Within PBEsol, Hf3Sn in P63/mmc is found to have a calculated band gap of 0.00 eV.